Calculations on B4P2AsSb (space group P3m1, trigonal) with optPBE-vdW yield a Debye temperature from elastic constants of 702.3 K.
With r²SCAN, we obtain for aluminum orthoarsenate (AlAsO4) (space group C222_1, orthorhombic) (in the GaAsO4 lattice) a Debye temperature from elastic constants of 373.2 K.
With r²SCAN, we obtain for V5Al (space group C2/m, monoclinic) a Debye temperature from elastic constants of 408.7 K.
Calculations on LuZrN2 (space group P4/mmm) with r²SCAN yield a Debye temperature from elastic constants of 590.9 K.